Formula & Space group & Theory & Result \\
\hline
CsLiGd$_2$O$_4$ & Cmcm & r2SCAN & magnitude of e²qQ/h at the Li site 0.195 MHz; highest zero-field quadrupole resonance frequency of the Li nuclei 0.099 MHz; V$_{zz}$ at the Gd nucleus 8.22 ×10²¹ V/m²; asymmetry parameter η of the Gd EFG tensor 0.50; magnitude of e²qQ/h at the Gd site 253 MHz; highest zero-field quadrupole resonance frequency of the Gd nuclei 131 MHz \\
Ca$_2$CmNbO$_6$ & Pc & HSE06 & calculated direct band gap 5.06 eV; calculated E$_g$ (with SOC) 4.34 eV \\
Ca2ZnGa & Fm-3m & r2SCAN & free-carrier plasma energy without interband screening 5.50 eV; lowest volume plasmon energy E$_p$ 11.28 eV; LSPR quality factor −ε′/ε″ (λ = 633 nm) 0.50; opaque-surface solar absorptance α$_{sol}$ 34 %; fraction of daylight transmitted by a 10-nm-thick film 35 %; avg. Im ε$_{inter}$ for λ from 800 to 2500 nm 17 \\
Cu2GeS3 & P31m & r2SCAN & mean energy of the filled sulfur 3p states measured from the Fermi level -4.87 eV \\
BaCuAg & I$\bar{4}$m2 & r2SCAN & reflectance at 450 nm 48 %; reflectance at 550 nm 60 %; reflectance at 633 nm 67 %; reflectance at 650 nm 67 % \\
SrHfSb2 & R-3m & r2SCAN+rVV10 & Hf–Sb nearest-neighbor distance 2.94 angstrom; Sr–Sb nearest-neighbor distance 3.28 angstrom \\
Y$_2$IrCu$_3$Ga$_4$ & P$\bar{4}$m2 & r2SCAN & product of resistivity and electron mean free path along the least favourable axis 32.9 ×10⁻¹⁶ Ω m² \\
Ca$_2$Pt$_3$Al & R$\bar{3}$m & r2SCAN & product of resistivity and electron mean free path along the least favourable axis 18.3 ×10⁻¹⁶ Ω m² \\
Rb$_2$KBiBr$_6$ & P2$_1$/c & r2SCAN+rVV10 & electron effective mass along b 0.99 mₑ; electron mass 8° off the a-axis 2.1 mₑ; electron effective mass at 8° from the normal to the ab plane 3.0 mₑ \\
La$_4$RhPd$_3$ & Pmm2 & r2SCAN & average Bader volume of La 23.1 Å³; average Bader volume of Rh 26.6 Å³; average Bader volume of Pd 27.3 Å³ \\
Tl$_2$NbBr$_6$ & P2$_1$/c & r2SCAN+rVV10 & magnetic moment per atom 0.11 Bohr magnetons per atom \\
MnNiSi & Pnma & r2SCAN & Mn 3d orbital occupancy per atom 5.8; mean energy of the filled manganese 3d states measured from the Fermi level -2.73 eV; Ni 3d orbital occupancy per atom 8.9; mean energy of the filled nickel 3d states measured from the Fermi level -2.69 eV; Si 3p orbital occupancy per atom 3.3; mean energy of the filled silicon 3p states measured from the Fermi level -4.36 eV \\